* Cl:Si0.5Ge0.5(100)-2×1 with one terminal Cl on each of the two atoms of every dimer, one impact of a neutral 35 eV Ar atom, normally incident, offset 0.1 Å from the centre of the widest interatomic gap at the top, straight-line path 1.85 Å from one Ge 1.2 Å below the top and 0.23 Å from a second Ge 2.5 Å below the top, Ts = 0 K, depth positive into the host from its highest atom, negative above: r2SCAN molecular dynamics (remark: the slab is thin for this impact; one trajectory, not a mean) depth coordinate of the projectile at time 1 fs -4.56 Å, depth coordinate of the projectile at time 6 fs -3.91 Å, depth coordinate of the projectile at time 11 fs -3.26 Å, depth coordinate of the projectile at time 16 fs -2.61 Å, depth coordinate of the projectile at time 21.1 fs -1.96 Å, depth coordinate of the projectile at time 26.2 fs -1.31 Å
* amorphous In-Zn mixed oxide with a molar In-to-Zn ratio of 5:1, In atom (bonded to 6 O; to 5 O without the defect; 3.37 Å from the defect) at interstitial H (charge +1; as a hydroxyl; nearest metals Zn at 2.5 Å, In at 2.6 Å, In at 2.7 Å, In at 2.9 Å and In at 3.1 Å): DFT-r2SCAN (remark: not checked against measurements; a learned potential made the glass; without the cell's charged background, about 0.2 eV higher per unit of positive charge; with the core hole its sign may differ) initial-state ΔBE(In 1s) vs. the In mean in the defect-free film 0.11 eV, initial-state contribution to the In 1s binding energy shift, referenced to the same atom with no defect present -0.19 eV
* breaking of the Si-O bond in a cluster model of SiO2, SiF3-OSi(OH)3, on reaction with HF in the aqueous phase, with 2 extra explicit water molecules and 1 M etchant, via an associative route: r2SCAN-D4/SMD//B3LYP-D4 (remark: this method missed its lab check; the change with temperature is unreliable) log10 of the Eyring rate constant per bond (s⁻¹) at 80 °C and 1 M etchant 6.5
* near-interface C dangling bond with three Si back-bonds at SiO2 on both polar faces of 4H-SiC, in model 2, 0.8 Å into the 4H-SiC from interface 2, the C face, (000-1), of 4H-SiC against SiO2, total charge 0, reaction: C• + H2 → C-H + H: RPBE (remark: one path at one site in one model; the start is hardly a minimum; the same calculation in HSE06 missed its lab check) formation energy of the initial state from the neutral dangling bond and gas-phase H2 1.32 eV
* MoS2, recoiling S atom, 2H polytype, bonded to 3 Mo, 150-atom cell at 0 K, at r2SCAN+rVV10's lattice, kicked about 3° off [10-10], 65° from pointing at a bonded neighbour, on a line that passes 1.4 Å from the Mo atom 3.7 Å ahead, one trajectory after a recoil of 15.7 eV: r2SCAN molecular dynamics kinetic energy of the primary knock-on atom at 3.48 fs 15.10 eV, kinetic energy of the primary knock-on atom at 5.86 fs 14.16 eV, kinetic energy of the primary knock-on atom at 8.33 fs 12.95 eV, kinetic energy of the primary knock-on atom at 12.26 fs 10.87 eV, kinetic energy of the primary knock-on atom at 18.13 fs 8.18 eV, kinetic energy of the primary knock-on atom at 26.92 fs 4.85 eV
* the reaction HCOOH* → CHOH* + O* on Mo(110) precovered with 2.7 N(CH3)2 per nm², 1.12 nm² cell: rev-vdW-DF2 (remark: not checked against measurements) ΔrE for separately adsorbed species -1.32 eV
* first activated complex formed as HF splits the silicon–oxygen bond of Si(OH)3-OSi(OH)2F (a cluster mimicking SiO2) in aqueous solution, 3 further explicit waters, etchant at 1 mol/L, associative path; at this point: Si-F forms and 2 H transfers: B3LYP-D4/C-PCM Si–O distance to the leaving group 1.673 Å, imag. freq. (abs. value) 157 cm⁻¹, Si-F distance (forming bond) 2.159 Å, attack angle relative to the bond to the leaving group 179 degrees
* Zn on Hf's site near the interface of amorphous HfO2 on amorphous InGaZnO4, 2.6 Å into the amorphous HfO2 from interface 2, at a site bonded to 6 O: DFT-r2SCAN (remark: one site in one model; a metastable level in HSE06; the glass itself may hold the carrier; the same calculation in HSE06 missed its lab check) thermodynamic charge-state transition energy (-1/-2) measured from the valence band top of amorphous InGaZnO4 0.70 eV
* diamond cubic Si [Fd-3m], Ga on Si's site next to interstitial Co, charge 0, spin 1, about C3v symmetry, nucleus: Si with 4 Si at 2.35 to 2.36 Å, 4.52 Å from the atom with the most spin, mean of 3 alike: DFT-HSE06 spin-up minus spin-down electron count in the atom's Voronoi cell 0.005 electrons, l = 0 projected spin population in the atom's PAW sphere 0.001 electrons, p-orbital spin population in the atom's PAW sphere 0.002 electrons
* monoclinic Ga2O3, cobalt substituting for gallium (Co_Ga), Ga site, CN = 6 (O), d_avg = 2.00 Å, M = 2 μB (q = 0), 3 μB (q = -1), metastable at q = 0: HISS (remark: a lower electronic state was found; the host also self-traps holes; from an extrapolated curve; such barriers missed their lab check, and real ones can be far lower) hole capture barrier Eb (classical, CCD, initial charge state q = -1) 0.35 eV
* H_i near the interfaces of Hf0.5Zr0.5O2 with a SiO2 interlayer on Si(001), 2.3 Å into amorphous Hf0.5Zr0.5O2 from interface 2 = first SiO2/Hf0.5Zr0.5O2 boundary, +1 state bonded to 1 O, -1 state bonded to 2 Hf: DFT-r2SCAN (remark: one site in one model; shallow levels aren't counted; includes a wider rearrangement of the stack) ground-state charge state in the p-type limit (EF at the Si VBM) 1 e, q at EF = E_CBM of Si -1 e
* amorphous mixed oxide of indium, gallium and zinc in the atomic proportions 3:2:1, In atom (bonded to 6 O; 3.94 Å from the defect) at interstitial H (charge +1; as a hydroxyl; nearest metals Ga at 2.4 Å, In at 2.6 Å, Ga at 2.7 Å, Ga at 3.1 Å and Ga at 3.2 Å): DFT-r2SCAN (remark: not checked against measurements; a learned potential made the glass; includes a lasting rearrangement of the glass; without the cell's charged background, about 0.2 eV higher per unit of positive charge; with the core hole its sign may differ) initial-state ΔBE(In 1s) vs. the In mean in the defect-free film -0.38 eV, initial-state contribution to the In 1s binding energy shift, referenced to the same atom with no defect present 0.14 eV
* quartz (SiO2) [P3_221, no. 154], complex formed by zirconium substituting for silicon and sulfur substituting for oxygen (Zr_Si–S_O), charge -1, spin 1/2, about C1 symmetry, nucleus: Si with 4 O at 1.60 to 1.62 Å, 5.05 Å from the atom with the most spin: DFT-HSE06 spin-up minus spin-down electron count in the atom's Voronoi cell 0.003 electrons, l = 0 projected spin population in the atom's PAW sphere 0.001 electrons, p-orbital spin population in the atom's PAW sphere 0.001 electrons
* Cu diffusion along the coherent interface of Al(111) with Ti-terminated TiN(111), matched at 1:1 surface cells, rotated by 0°, TiN strained by -5.6% and -5.6%: RPBE (remark: the same calculation in r2SCAN missed its lab check; an idealized interface) diffusion activation energy along [-101], including any defect formation 1.09 eV, diffusion activation energy along [1-21], including any defect formation 1.09 eV, activation energy in the easiest direction minus the bulk value -0.05 eV, Qgb,min − Q_bulk + E_seg -0.04 eV
* amorphous In-Ga-Zn oxide (In:Ga:Zn = 1:3:6), O atom (bonded to 1 Ga and 2 Zn; 2.69 Å from the defect) at an O vacancy with one H 4.0 Å away (charge -1; as H on metal; the missing O was bonded to 2 Ga and 2 Zn; the metals nearest to the vacant site are Ga at 1.3 Å, Zn at 1.8 Å, Zn at 2.0 Å, Zn at 3.1 Å and Ga at 3.6 Å): HSE06 on r2SCAN geometries (remark: such values missed their lab check; a learned potential made the glass; metals trap two of the electrons, and in HSE06 such forms are almost never as stable as charge +1; includes a lasting rearrangement of the glass) ¹⁷O NMR quadrupolar coupling parameter C_Q 5.77 MHz
* O_i in amorphous In2O3, charge -2, as an oxide ion, with O bonded to In at 2.06 Å, In at 2.14 Å, In at 2.37 Å: DFT-r2SCAN (remark: a learned potential made the glass) highest harmonic vibrational frequency of the defect atoms (host fixed) 540 cm⁻¹, net atomic charge of that O from Bader analysis -1.28 e
* amorphous In-Zn mixed oxide with a molar In-to-Zn ratio of 2:1, O atom (neighbours Zn at 1.90 Å (which has 4 O), In at 2.05 Å (5 O), In at 2.13 Å (5 O), Zn at 2.46 Å (5 O)), melt-quench model no. 8, without defects, 1 eV smearing, energy calibration from the experimental ZnO peak position: LAK with a full core hole on r2SCAN geometries (remark: not checked against measurements; a learned potential made the glass) O K-edge σ_abs at peak 1 of 3 0.76 Mb, absolute height of the 2nd of 3 peaks in the oxygen K-edge absorption spectrum 0.83 Mb, O K-edge XANES peak cross-section (peak 3 of 3) 0.49 Mb
* monoclinic HfO2, complex formed by tin substituting for hafnium and aluminum substituting for hafnium (Sn_Hf–Al_Hf), lowest formation energy configuration for each q: DFT-r2SCAN (remark: not checked against measurements) relaxation volume in charge state -3 with the Fermi level at the valence band maximum 14.1 Å³, defect relaxation volume in charge state -3 at EF = E_CBM 11.5 Å³, formation energy shift per percent of tensile biaxial (001) strain, q = -3, at EF = EV -152 meV/%, formation energy strain slope, uniaxial tension ∥ [100], q = -3, EF − E_VBM = 0 -212 meV/%
* an O vacancy near the interface of amorphous SiO2 on rutile SnO2(101), 1.9 Å into the rutile SnO2 from interface 1, total charge 0, reaction: the O vacancy + H2 → 2 H on its cations: HSE06 + transition-state theory with a kT/h prefactor (remark: one path at one site in one model; the H2 is bound to the site; not checked against measurements) decadic logarithm of the ZPVE-corrected rate constant of the reverse reaction in s⁻¹ at 125 °C -6.2, decadic logarithm of the ZPVE-corrected rate constant of the reverse reaction in s⁻¹ at 400 °C 1.8
* interstitial H near the interface of Si2N2O on Si(001), 0.4 Å into the amorphous Si2N2O from interface 2, bonded to 1 N at charge +1, bonded to 1 N at charge -1: DFT-r2SCAN (remark: one site in one model; one charge is only metastable; the H stays a proton, with its electrons on the stack's own atoms; the same calculation in HSE06 missed its lab check) (+1/0) charge transition level above the Si VBM 1.43 eV, (+1/-1) charge transition level above the Si VBM 1.05 eV
* 4H-SiC, complex formed by gallium substituting for silicon and a carbon-on-silicon antisite defect (Ga_Si–C_Si), 4H polytype, charge 0, spin 1/2, on the hexagonal site of Si and the quasi-cubic site of Si, about Cs symmetry, nucleus: Ga with 4 C at 1.97 to 2.20 Å, part of the defect, 2.2 Å from the atom with the most spin: PBEsol on HSE06 geometries (remark: the isotropic part lacks core polarization) isotropic hyperfine parameter a(⁶⁹Ga) -60.3 MHz, b(⁶⁹Ga) (axial hf term, A∥ = a + 2b) 23.3 MHz
* paraguanajuatite (Bi2Se3), palladium in an interstitial position (Pd_i): r2SCAN+rVV10 with HSE06 band edges (remark: a lower state may be missing; spin-orbit coupling matters here, and is left out; less sure for a partly filled d or f shell; a charge may not be stable; this method missed its lab check) double donor level (2+/+) above Ev 0.23 eV, double donor level (2+/+) below Ec 0.58 eV, donor level (+/0) above Ev 0.45 eV, donor level (+/0) below Ec 0.36 eV
* interstitial F at the coincidence interface of Al-terminated θ-CuAl2(001) with Ti(0001), area per solute 1.08 nm², surface cell ratio 3:15, relative rotation 15°, residual Ti strain 0.1% / -3.6%: DFT-r2SCAN (remark: not checked against measurements; an idealized interface, with no sites tried inside the Ti; the partner has distorted; may depend strongly on the coverage; the host has moments that may be an artifact; the interface was relaxed in a higher electronic state) segregation energy at the most stable site, relative to an interstitial site in bulk CuAl2 (negative = favourable) -0.66 eV
* amorphous In-Ga oxide (In:Ga = 2:1), O atom (bonded to 4 In at 2.11 to 2.18 Å) (the lower in coupling of 2 such), defect-free, quenched sample 5: HSE06 on r2SCAN geometries (remark: such values missed their lab check; a learned potential made the glass) ¹⁷O NMR quadrupolar coupling parameter C_Q 1.96 MHz
* amorphous In-Zn oxide (In:Zn = 1:2), H atom (neighbours In at 1.84 Å (which has 5 O), In at 2.00 Å (4 O); nearest O at 2.65 and 2.71 Å) at an O vacancy holding two H (charge 0; as two H on metals; the missing O was bonded to 2 In and 2 Zn; nearest metals Zn at 1.9 Å, In at 2.4 Å, Zn at 2.6 Å, In at 2.8 Å and Zn at 3.0 Å): DFT-r2SCAN (remark: such values missed their lab check, which had only other elements; a learned potential made the glass) ²H C_Q 0.063 MHz, quadrupolar asymmetry parameter ηQ 0.12
* rutile MgF2 [P4_2/mnm, no. 136], lead substituting for magnesium (Pb_Mg): DD-RSH-CAM closest lead–fluorine distance, charge state -1 2.33 Å, magnitude of the Pb displacement from its lattice site for defect charge -1 0.01 Å, closest lead–fluorine distance, charge state -2 2.45 Å, magnitude of the Pb displacement from its lattice site for defect charge -2 0.66 Å
* polar orthorhombic (Pca21) Hf0.5Zr0.5O2 with Al on 6.25% of the cation sites and Ta on 6.25% of the cation sites, (001) film at 0% biaxial strain, one quasi-random Hf14Zr14Al2Ta2O64 cell, uniform polarization reversal through the tetragonal structure: HSE06 on r2SCAN+rVV10 geometries (remark: the tetragonal structure is distorted) calculated VBM–CBM gap (at the transition state) 5.5 eV
* periclase (MgO), palladium substituting for magnesium (Pd_Mg), μ_tot(q = +2) = 0 μB, μ_tot(q = +1) = 1 μB: DFT-HSE06 offset ΔQ of the potential energy curve minima for charge states +2 and +1 1.45 amu^½ Å, peak atomic displacement for the +2/+1 charge-state pair 0.20 Å
* [CH3][N]1[SiH2]2[N]([CH3])[C]12[CH3] adsorbed on Ni/Si-terminated NiSi(010) (axes b < a < c): r2SCAN+rVV10//rev-vdW-DF2 (remark: the same calculation in rev-vdW-DF2 missed its lab check; a bond is so stretched that an adsorbate may be little more than its pieces; some starts fell apart, so it may be short-lived) energy of formation from CH4(g), NH3(g), SiH4(g) and H2(g) 2.34 eV
* amorphous In-Ga mixed oxide with a molar In-to-Ga ratio of 3:1, O atom (neighbours In at 2.13 Å (which has 5 O), In at 2.17 Å (6 O), In at 2.33 Å (4 O), In at 2.33 Å (6 O); 2.11 Å from the defect) at an O vacancy holding one H (charge -1; as H on metal; the missing O was bonded to 3 In and 1 Ga; nearest metals In at 1.9 Å, In at 2.0 Å, Ga at 2.1 Å, In at 2.7 Å and Ga at 3.7 Å): r2SCAN ΔSCF (remark: not checked against measurements; a learned potential made the glass; it may ionize in a larger cell; metals trap two of the electrons, and in HSE06 such forms are almost never as stable as charge +1; without the cell's charged background, about 0.2 eV higher per unit of positive charge) ΔEB(O 1s) with respect to the pristine-film O average -0.25 eV
* SiO2 on Si(001) (model 2), O atom (bonded to 2 Si at 1.60 to 1.63 Å with an angle of 137°; 2.6 Å from the defect's centre; 1.5 Å into the amorphous SiO2 from the interface) at interstitial H (charge +1; 0.3 Å into the Si from the interface) in a stack: PBEsol ΔSCF on HSE06 geometries (remark: atoms' shifts narrowly missed their lab check; one small model of the interface) O 1s chemical shift from the average binding energy in the bulk-like region of the amorphous SiO2 in the absence of the defect 0.00 eV, O 1s core-level shift in the initial-state approximation, relative to the average for atoms inside the amorphous SiO2 in the absence of the defect 0.97 eV, core-hole relaxation contribution to the O 1s chemical shift vs. the defect-free a-SiO2 interior average -0.97 eV
* hydrogen-passivated Ge(100)-2×1 surface with one hydrogen atom on each dimer atom, etch step (*Ge)2(*GeH)GeCl + H2O(g) → (*Ge)2GeCl(OH) + *GeH2 (H2O breaking the Ge-Ge dimer bond), simulation box with 1.28 nm² in-plane area: rev-vdW-DF2//r2SCAN+rVV10 (remark: not checked against measurements) pre-reaction adsorption energy (negative = favorable) -0.29 eV, reaction energy ΔEr (product relative to isolated reactants) 0.00 eV